N on Si's site near the interface of SiO2 on Si0.75Ge0.25(001) strained to Si, 2.4 Å into the Si0.75Ge0.25 from interface 1 by r²SCAN (remark: one site in one model; one charge is only metastable; includes a wider rearrangement of the stack; the same calculation in HSE06 missed its lab check) => transition level above valence band of Si0.75Ge0.25 (+1/0) -0.22 eV